## monoclinic HfO2 (space group P21/c), As on O's site, on the O site with 3 Hf neighbours at a mean 2.08 Å, net spin 1 μB at charge 0 and 0 μB at charge -1
r2SCAN results
remark: one charge is never the lowest (negative U); the host also self-traps holes; such barriers missed their lab check, and real ones can be far lower
non-radiative hole-capture barrier by Marcus theory, starting from charge state -1: 0.99 eV